With PBE, we obtain for CGe3Nb2Si2 (space group Fmm2) a DOS at EF of 0.640 states/eV per atom. Calculations on ordered Ni2Ge0.5Si0.5 (space group Pmn2_1) with AM05 (remark: doubtful: it includes the strain energy of another functional's geometry) yield an E_f of -0.52 eV per atom.